Computed values

Task: estimate the r2SCAN result for Mg3ZnO4 [P4/mmm].
Answer: mean on site force constant (Mg) 184 N/m, mean on site force constant (Zn) 155 N/m and mean on site force constant (O) 185 N/m

Q: What does r2SCAN+U give for LiFe2F6 [P42nm]?
A: The mean on site force constant (Li) is 46 N/m, the mean on site force constant (Fe) is 261 N/m and the mean on site force constant (F) is 116 N/m.

Task: estimate the r2SCAN result for triclinic Sr₃Ga₃N₅ [P1̄].
Answer: mean on site force constant (Sr) 113 N/m, mean on site force constant (Ga) 267 N/m and mean on site force constant (N) 191 N/m

Q: What does r2SCAN+U give for Ti2VO6 [Pnnm]?
A: The mean on site force constant (Ti) is 312 N/m, the mean on site force constant (V) is 349 N/m and the mean on site force constant (O) is 217 N/m.

Q: What does r2SCAN give for kyawthuite (BiSbO4) [C2/c]?
A: The mean on site force constant (Bi) is 170 N/m, the mean on site force constant (Sb) is 531 N/m and the mean on site force constant (O) is 197 N/m.

Q: What does r2SCAN give for monoclinic Sc₂O₃?
A: The mean on site force constant (Sc) is 255 N/m and the mean on site force constant (O) is 194 N/m.

Q: What does r2SCAN+U give for tetragonal ZnNi₂F₆ [P4₂/mnm]?
A: The mean on site force constant (Zn) is 179 N/m, the mean on site force constant (Ni) is 234 N/m and the mean on site force constant (F) is 125 N/m.

Q: What does r2SCAN give for tetragonal Sr₂AlO₃F [P4/nmm]?
A: The mean on site force constant (Sr) is 146 N/m, the mean on site force constant (Al) is 332 N/m, the mean on site force constant (O) is 199 N/m and the mean on site force constant (F) is 49 N/m.

Q: What does r2SCAN give for half-Heusler ScNiBi?
A: The mean on site force constant (Sc) is 116 N/m, the mean on site force constant (Ni) is 109 N/m and the mean on site force constant (Bi) is 156 N/m.

Task: estimate the r2SCAN result for monoclinic BaVF₇ [P2₁/m].
Answer: mean on site force constant (Ba) 94 N/m, mean on site force constant (V) 607 N/m and mean on site force constant (F) 144 N/m

Q: What does r2SCAN+rVV10 give for orthorhombic C₂H₁₂F₆N₂Si [Pnnm]?
A: The mean on site force constant (N) is 1000 N/m, the mean on site force constant (H) is 252 N/m, the mean on site force constant (Si) is 636 N/m, the mean on site force constant (C) is 876 N/m and the mean on site force constant (F) is 175 N/m.

Task: estimate the r2SCAN result for monoclinic Ti₅TaC₆ [C2/m].
Answer: mean on site force constant (Ti) 270 N/m, mean on site force constant (Ta) 337 N/m and mean on site force constant (C) 258 N/m

Q: What does r2SCAN give for rhombohedral Sc₆MoO₁₂ [R3̄]?
A: The mean on site force constant (Sc) is 241 N/m, the mean on site force constant (Mo) is 501 N/m and the mean on site force constant (O) is 206 N/m.

Q: What does r2SCAN give for monoclinic K₄IrO₄ [C2/m]?
A: The mean on site force constant (K) is 48 N/m, the mean on site force constant (Ir) is 512 N/m and the mean on site force constant (O) is 167 N/m.

Task: estimate the r2SCAN result for K2Cu(CO3)2 [Fdd2].
Answer: mean on site force constant (K) 44 N/m, mean on site force constant (Cu) 236 N/m, mean on site force constant (C) 867 N/m and mean on site force constant (O) 385 N/m

Q: What does r2SCAN give for orthorhombic BaAg [Pnma]?
A: The mean on site force constant (Ba) is 37 N/m and the mean on site force constant (Ag) is 31 N/m.

Q: What does r2SCAN+rVV10 give for Ba2BiInSe5 [Cmc21]?
A: The mean on site force constant (Ba) is 64 N/m, the mean on site force constant (Bi) is 97 N/m, the mean on site force constant (In) is 133 N/m and the mean on site force constant (Se) is 81 N/m.

Task: estimate the r2SCAN result for tetragonal MnGa₂S₄ [I4̄].
Answer: mean on site force constant (Mn) 112 N/m, mean on site force constant (Ga) 183 N/m and mean on site force constant (S) 147 N/m

Q: What does r2SCAN give for CaSnF6 [R-3]?
A: The mean on site force constant (Ca) is 153 N/m, the mean on site force constant (Sn) is 589 N/m and the mean on site force constant (F) is 131 N/m.

Q: What does r2SCAN give for SrSeO4 [P21/c]?
A: The mean on site force constant (Sr) is 96 N/m, the mean on site force constant (Se) is 968 N/m and the mean on site force constant (O) is 263 N/m.

Task: estimate the r2SCAN result for orthorhombic PbYCuS₃ [Pnma].
Answer: mean on site force constant (Pb) 37 N/m, mean on site force constant (Y) 129 N/m, mean on site force constant (Cu) 62 N/m and mean on site force constant (S) 99 N/m

Task: estimate the r2SCAN result for ZrB12 [Fm-3m].
Answer: mean on site force constant (Zr) 102 N/m and mean on site force constant (B) 338 N/m

Task: estimate the r2SCAN result for trigonal Ca₄Bi₂O₉ [P3̄c1].
Answer: mean on site force constant (Ca) 140 N/m, mean on site force constant (Bi) 444 N/m and mean on site force constant (O) 159 N/m

Task: estimate the r2SCAN+U result for triclinic NbV₂O₆ [P1].
Answer: mean on site force constant (Nb) 495 N/m, mean on site force constant (V) 355 N/m and mean on site force constant (O) 227 N/m

Q: What does r2SCAN+rVV10 give for monoclinic CaI₂·2H₂O [C2/m]?
A: The mean on site force constant (Ca) is 100 N/m, the mean on site force constant (O) is 564 N/m, the mean on site force constant (H) is 269 N/m and the mean on site force constant (I) is 41 N/m.

Q: What does r2SCAN give for monoclinic La₂O₂(SO₄) [C2/c]?
A: The mean on site force constant (La) is 195 N/m, the mean on site force constant (S) is 1222 N/m and the mean on site force constant (O) is 280 N/m.

Q: What does r2SCAN+rVV10 give for orthorhombic BaZnCl₄ [Pnna]?
A: The mean on site force constant (Ba) is 73 N/m, the mean on site force constant (Zn) is 129 N/m and the mean on site force constant (Cl) is 68 N/m.

Task: estimate the r2SCAN result for Ag4SiO4 [P42/n].
Answer: mean on site force constant (Ag) 108 N/m, mean on site force constant (Si) 649 N/m and mean on site force constant (O) 266 N/m

Q: What does r2SCAN+U give for monoclinic Fe(SeO₄)F [C2/c]?
A: The mean on site force constant (Fe) is 262 N/m, the mean on site force constant (Se) is 916 N/m, the mean on site force constant (O) is 272 N/m and the mean on site force constant (F) is 119 N/m.

Q: What does r2SCAN+rVV10 give for cubic La₃In₅S₁₂ [Ia3̄d]?
A: The mean on site force constant (La) is 96 N/m, the mean on site force constant (In) is 151 N/m and the mean on site force constant (S) is 114 N/m.

Q: What does r2SCAN+rVV10 give for trigonal ZrRuI₆ [P31m]?
A: The mean on site force constant (Zr) is 154 N/m, the mean on site force constant (Ru) is 186 N/m and the mean on site force constant (I) is 79 N/m.

Task: estimate the r2SCAN+U result for trigonal AgNiFeF₆ [P3̄1c].
Answer: mean on site force constant (Ag) 53 N/m, mean on site force constant (Ni) 236 N/m, mean on site force constant (Fe) 327 N/m and mean on site force constant (F) 116 N/m